At the r2SCAN+rVV10 level, C12H16N2O12 in P-1 shows a stiffness coefficient c45 of 12.0 GPa, a stiffness coefficient c46 of 4.7 GPa and a stiffness coefficient c56 of 12.8 GPa.
According to hybrid DFT (HSE06), Ag2AuSbS4 in Pmn2_1 has a calculated Eg (direct) of 1.52 eV, a bandgap calculated with spin–orbit coupling (SOC) of 1.49 eV and a calculated lowest direct bandgap including spin-orbit interaction of 1.52 eV.
According to r2SCAN+U+rVV10, C10H22MnN4O16P4 in P-1 has an average QTAIM atomic volume of N of 12.4 Å^3, an average QTAIM atomic volume of H of 3.4 Å^3, an average QTAIM atomic volume of Mn of 9.9 Å^3, an average QTAIM atomic volume of C of 9.1 Å^3, an average QTAIM atomic volume of P of 3.5 Å^3 and an average QTAIM atomic volume of O of 16.9 Å^3.
According to DFT (r2SCAN), CaAgIn6 in Cmmm has an ε2 at 0.5 eV excluding the intraband (Drude) term of 168, an ε2 at 0.75 eV excluding the intraband (Drude) term of 97, an ε2 at 1 eV excluding the intraband (Drude) term of 56, an ε2 at 1.25 eV excluding the intraband (Drude) term of 49, an ε2 at 1.5 eV excluding the intraband (Drude) term of 40 and an ε2 at 2 eV excluding the intraband (Drude) term of 17.
According to hybrid DFT (HSE06), Ba2CuAsP in Pmmn has a calculated Eg of 0.00 eV.
According to r2SCAN+U, CuMn4O8 in C2/m has a formation energy of -1.70 eV atom⁻¹.
At the DFT (r2SCAN) level, Mg3NiPd2 in P4/mmm shows a site-projected magnetic moment of Ni of 0.31 μB.
At the DFT (r2SCAN) level, Sc6GaAs2S3 in C2/m shows a small-sphere absorption in water over the 400–700 nm range of 19 μm²/μm³ and a small-sphere absorption in water over the 700–1350 nm range of 9.4 μm²/μm³.